First-principles data

With r2SCAN+rVV10, we obtain for RhBr3 (#163) a hole effective mass m_h* in the (001) plane of 1.6 mₑ and a hole effective mass along [001] of 5.0 mₑ. Calculations on C19H14N2O4 (#2) with r2SCAN+rVV10 yield an effective mass of holes at an angle of 13° to [01−1] of 5.1 mₑ, an effective mass of holes at an angle of 13° to [111] of 18 mₑ and a m_h* (31° from a*) of 46 mₑ. Calculations on KNa3MoO5 (#12) with r²SCAN yield a m_h* (∥ a) of 3.1 mₑ and a m_h* (∥ b) of 24 mₑ. With r²SCAN, we obtain for KHgPdF6 (#5) an effective mass of holes at an angle of 10° to [10−1] of 14 mₑ.